DFT results

Crystal	System	Method	Atomic charge of Ca from Bader analysis [e]	sum of the Bader charges of the ligands [e]	Ca atom outward displacement [Å]	d_min(Ca–surface) [Å]	Remaining surface coordination of the Ca atom, ligands excluded
unpassivated CaO(100) surface	top Ca atom (originally bonded to 5 O) carrying 1 HCOO (the surface has 1 H on its O atoms), surface area of 1.37 nm² per cell	r²SCAN+rVV10	1.56	-0.87	0.13	2.31	5